Crystal, Case, Functional, Remark, Phonon frequency at the scattering resonance [THz]
4H-SiC, "O substituting for C (O_{C}), 4H polytype, hexagonal (h) C site, charge +2", PBEsol (partly with r²SCAN force constants) + T-matrix, not checked against measurements; the defect's scattering is probably a little low; a weak resonance can come from the cell's size, 6.1